With r2SCAN, we obtain for VGe (Cm) (at 3 GPa) a volumetric mass density of 6.831 g/cc, a mean nearest-neighbour distance of 2.520 Å and an average V-site bond length (4 nearest neighbors) of 2.542 Å. Calculations on Al2YSc3N6 (P-3m1) with r2SCAN yield a volumetric mass density of 4.610 g/cc, a mean nearest-neighbour distance of 2.191 Å, a cell length a of 3.137 Å, a c of 15.29 Å and an average Y-site bond length (6 nearest neighbors) of 2.341 Å. Calculations on Sc4GaN5 (I4/m) with HSE06 yield a volumetric mass density of 4.840 g/cc, a mean nearest-neighbour distance of 2.202 Å, a cell length a of 7.012 Å, a c of 4.460 Å and an average Ga-site bond length (6 nearest neighbors) of 2.209 Å. Calculations on Bi3FeO (Pm-3m) with r2SCAN (remark: not the ground state) yield a volumetric mass density of 9.988 g/cc, a mean nearest-neighbour distance of 2.642 Å, a cell length a of 4.879 Å and an average Fe-site bond length (12 nearest neighbors) of 3.450 Å. Calculations on CdSe (P3121) with PBEsol (remark: doubtful: the cell may not be fully relaxed) yield a volumetric mass density of 6.353 g/cc, a mean nearest-neighbour distance of 2.654 Å, a cell length a of 4.214 Å and an average Se-site bond length (4 nearest neighbors) of 2.662 Å. As measured, CdSe (P63mc) has a density of 5.74 g/cm³ (300 K). Calculations on GaIn3NSb3 (Pm) with r2SCAN yield a volumetric mass density of 5.909 g/cc, a mean nearest-neighbour distance of 2.437 Å, a cell length a of 7.302 Å, a unit-cell parameter b of 4.259 Å, a c of 7.579 Å and a ∠(a, c) of the conventional cell of 108.9 deg. Calculations on KS8 (I-4m2) with PBEsol yield a volumetric mass density of 1.906 g/cc, a mean nearest-neighbour distance of 2.074 Å, a cell length a of 6.971 Å, a c of 10.60 Å and a S-site bond distance averaged over the first neighbor shell of 1.927 Å. Calculations on AlSrBaGe (Amm2) with r2SCAN yield a volumetric mass density of 4.013 g/cc, a mean nearest-neighbour distance of 3.032 Å, a cell length a of 4.357 Å, a unit-cell parameter b of 4.902 Å, a c of 12.57 Å and an average Al-site bond length (2 nearest neighbors) of 2.634 Å. Calculations on ZrHfSe10 (Amm2) with r2SCAN+D3(BJ) yield a volumetric mass density of 5.617 g/cc, a mean nearest-neighbour distance of 2.540 Å, a cell length a of 12.33 Å, a unit-cell parameter b of 3.693 Å, a c of 13.75 Å and an average distance between Zr and its 8 nearest neighbours of 2.738 Å. With PBEsol, we obtain for Ga2AuAgTe4 (P1) a volumetric mass density of 7.121 g/cc, a mean nearest-neighbour distance of 2.618 Å, a cell length a of 4.344 Å, a unit-cell parameter b of 7.266 Å, a c of 8.113 Å and an average distance between Au and its 4 nearest neighbours of 2.689 Å. Calculations on Y3La (Pm-3m) with PBEsol yield a volumetric mass density of 5.283 g/cc, a mean nearest-neighbour distance of 3.559 Å, a cell length a of 5.033 Å, an average distance between La and its 12 nearest neighbours of 3.559 Å and an average distance between Y and its 12 nearest neighbours of 3.559 Å. Calculations on ZrHf2S2Te4 (C2/m) with r2SCAN+D3(BJ) yield a volumetric mass density of 6.609 g/cc, a mean nearest-neighbour distance of 2.733 Å, a cell length a of 15.05 Å, a unit-cell parameter b of 3.860 Å, a c of 9.277 Å and a ∠(a, c) of the conventional cell of 107.5 deg. Calculations on Cu3Au-type Ir3Nb (ε_biax = +1.5% in the (001) plane) with r2SCAN yield a volumetric mass density of 18.42 g/cc, a mean nearest-neighbour distance of 2.762 Å, a shortest center-to-vertex distance in the Ir coordination polyhedron of 2.762 Å, a maximum distance from Ir to its first-shell neighbors of 2.799 Å and an out-of-plane strain ε_⊥ for the (001) orientation of -1.176 %. As measured, unstrained Ir3Nb (L12, Pm-3m) has a density of 18.8 g/cm³. With HSE06, we obtain for MnHg2MgTe4 (P-4m2) (remark: not the ground state) a volumetric mass density of 6.006 g/cc, a mean nearest-neighbour distance of 2.797 Å, a cell length a of 4.611 Å, a c of 12.88 Å and an average Mn-site bond length (4 nearest neighbors) of 2.769 Å. With r2SCAN, we obtain for Ag2Ti (I4/mmm) a volumetric mass density of 8.611 g/cc, a mean nearest-neighbour distance of 2.814 Å, a cell length a of 3.395 Å, a c of 8.818 Å and a minimum pair distance r_min around Ag sites of 2.814 Å. Calculations on GaInZn2Ti2 (P-6m2) with r2SCAN yield a volumetric mass density of 6.961 g/cc, a mean nearest-neighbour distance of 2.611 Å, a cell length a of 4.350 Å, a c of 5.984 Å and an average Zn-site bond length (11 nearest neighbors) of 2.824 Å. Calculations on PbMg6O8 (Fm-3m) with r2SCAN yield a volumetric mass density of 4.997 g/cc, a mean nearest-neighbour distance of 2.142 Å, a cell length a of 8.615 Å and an average Pb-site bond length (6 nearest neighbors) of 2.128 Å. With PBEsol, we obtain for RhPtMo6 (Pm-3) a volumetric mass density of 12.02 g/cc, a mean nearest-neighbour distance of 2.531 Å, a cell length a of 4.942 Å and an average Rh-site bond length (12 nearest neighbors) of 2.759 Å. With r2SCAN, we obtain for BiBaAs (P2_1/m) a volumetric mass density of 6.830 g/cc, a ∠(a, c) of the conventional cell of 102.5 deg and an average Bi-site bond length (2 nearest neighbors) of 3.057 Å. With r2SCAN, we obtain for Cu2ZnSnSe3S (Cm) a volumetric mass density of 5.417 g/cc, a mean nearest-neighbour distance of 2.365 Å, a cell length a of 7.917 Å, a unit-cell parameter b of 7.968 Å, a c of 5.638 Å and a ∠(a, c) of the conventional cell of 90.22 deg. Calculations on InZnY10 (I4/mmm) with r2SCAN yield a volumetric mass density of 4.816 g/cc, a mean nearest-neighbour distance of 3.392 Å, a cell length a of 5.106 Å, a c of 28.29 Å, an average distance between Zn and its 8 nearest neighbours of 3.181 Å and an average distance between In and its 8 nearest neighbours of 3.181 Å. Calculations on YSi (P2_1/m) with r2SCAN yield a volumetric mass density of 4.470 g/cc, a mean nearest-neighbour distance of 2.728 Å and an average distance between Si and its 2 nearest neighbours of 2.498 Å. In the lab, YSi (Cmcm) shows a density of 4.53 g/cm³ (X-ray). With PBEsol, we obtain for Zn2AgSrSi2 (P-3m1) a volumetric mass density of 5.650 g/cc, a mean nearest-neighbour distance of 2.626 Å, a cell length a of 4.220 Å, a c of 7.287 Å and an average Ag-site bond length (12 nearest neighbors) of 2.853 Å. Calculations on Mo3Si4C7 (R3m) with r2SCAN yield a volumetric mass density of 5.049 g/cc, a mean nearest-neighbour distance of 1.926 Å, a cell length a of 3.106 Å, a c of 57.18 Å and an average Mo-site bond length (4 nearest neighbors) of 2.035 Å.